Crystal  Space group  Functional  Remark  Conduction-band effective mass [m₀]
Mg2Bi2S4BrCl  Cm  DFT (PBEsol)  -  0.41
AlGa3Se4  C2  EV93  -  0.27
bismuth orthoniobate  I41/a  DFT (PBEsol)  -  0.97
AlInBeSe4  I-4  mBJ  -  0.25
SnK4GeSe2Te2  Pm  HISS  -  0.35
LaSi2NbO8  I-4m2  DFT (r2SCAN)  doubtful  5.95
AgAl5Se8  F-43m  SCAN+rVV10  -  0.14
CaBa3Se4  Cmmm  DFT (r2SCAN)  doubtful  0.43
In2BaTeSe3  C2  DFT (PBEsol)  -  0.31
MgPb2S2Se  Immm  DFT (PBEsol)  -  0.22
In2YCsI5Br  P1  DFT (r2SCAN)  doubtful  2.06
NiSrTeO6  P312  r2SCAN+rVV10  -  2.25
Mg3GeC2N6  C2/m  DFT (r2SCAN)  -  0.67
Mg3Zn3S2Te4  P3m1  DFT (r2SCAN)  -  0.26
ZnMg4O5  Immm  AK13  -  0.45
PbMgSSe  C2/m  GAM  doubtful  0.34
SnHfMg4O8  F-43m  DFT (PBEsol)  -  0.32
AlPOTe2Se  P1  DFT (r2SCAN)  -  0.80
Al2IBr  C2/m  r2SCAN+D3(BJ)  -  0.56
HfCuLiBr6  R3  PBEsol+U+D3(BJ)  doubtful  1.61
HfSi2C3  P3m1  DFT (r2SCAN)  -  1.89
HfGe2Si3N8  R-3m  GLLB-SC  -  0.27
SrGe4O9  C2  hybrid DFT (HSE06)  -  0.35
ZrSnSi2O7  C2  mTASK  doubtful  1.42